Simulation summary

## cubic MgO in Fm-3m, No. 225, copper-for-magnesium substitution, charge +1, spin 1, about Oh symmetry, nucleus: Cu with 6 O at 2.03 Å, part of the defect and with the most spin
DD-PBE0 on HSE06 geometries results
remark: transition-metal guests' couplings missed their lab check; the orbital term is left out, and may be large
dipolar ⁶³Cu hyperfine coupling A_dip (A∥ = A_iso + 2A_dip): 0.00 MHz

## wurtzite ZnO in P63mc, Cu on Zn's site next to interstitial Li, charge +1, spin 1/2, about C1 symmetry, nucleus: Cu with 4 O at 1.87 to 2.29 Å and 1 Li at 2.41 Å, part of the defect and with the most spin
HSE results
remark: transition-metal guests' couplings missed their lab check; the orbital term is left out, and may be large
dipolar ⁶³Cu hyperfine coupling A_dip (A∥ = A_iso + 2A_dip): -270 MHz

## α-quartz SiO2 in P3221, Ge on Si's site next to interstitial Cu, charge 0, spin 1/2, about C1 symmetry, nucleus: Cu with 2 O at 1.93 to 1.98 Å and 1 Ge at 2.33 Å, part of the defect and with the most spin
DD-PBE0 on HSE06 geometries results
remark: transition-metal guests' couplings missed their lab check; this charge is never the stable one; the orbital term is left out, and may be large
dipolar ⁶³Cu hyperfine coupling A_dip (A∥ = A_iso + 2A_dip): -92.8 MHz

## monoclinic HfO2 in P21/c, Ba on Hf's site next to interstitial Cu, charge 0, spin 1/2, about C1 symmetry, nucleus: Cu with 4 O at 1.90 to 1.93 Å and 2 Hf at 2.55 to 2.56 Å, part of the defect and with the most spin
HSE results
remark: transition-metal guests' couplings missed their lab check; the orbital term is left out, and may be large
dipolar ⁶³Cu hyperfine coupling A_dip (A∥ = A_iso + 2A_dip): -254 MHz

## zinc-blende BN, copper-for-boron substitution, charge -1, spin 1/2, about Cs symmetry, nucleus: Cu with 4 N at 1.81 to 1.82 Å, part of the defect and with the most spin
PBEsol on HSE06 geometries results
remark: transition-metal guests' couplings missed their lab check; the orbital term is left out, and may be large
dipolar ⁶³Cu hyperfine coupling A_dip (A∥ = A_iso + 2A_dip): -93.6 MHz